At the r²SCAN+U level, NaAgPuI6 (P312, no. 149) shows a net magnetic moment of 0.00 μB/atom.
According to r2SCAN meta-GGA, 6H-Ba3SmRu2O9 has a bulk modulus of 127 GPa.